DFT results

With PBE+D3(BJ), we obtain for Mo4Se3Te5 (Pm) (-1% biaxial strain in the (001) plane) a DOS near EF (about ±0.4 eV) of 0.335 states/eV per atom, a strain energy of 2.321 meV/atom and a direction-averaged in-plane stress σip (positive for tension) of -1.568 GPa. With revPBE, we obtain for Ca5Ge3H (I4/mcm, No. 140) (remark: doubtful) a DOS near EF (about ±0.4 eV) of 0.427 states/eV per atom. Calculations on Mn2Ti (P63/mmc, No. 194) with BLYP yield a DOS near EF (about ±0.4 eV) of 1.351 states/eV per atom and a largest on-site spin moment of 0.008 μB. Calculations on EuSr (Cmmm, No. 65) with r²SCAN yield a DOS near EF (about ±0.4 eV) of 1.539 states/eV per atom and a largest on-site spin moment of 7.303 μB.